First-principles data

Sn2O3 (R-3) | r2SCAN+rVV10 | magnetic moment per atom: 0.00 μB per atom
(210) A15 Zr₃Au surface | r2SCAN+rVV10 | surface energy σ: 2.15 J m⁻²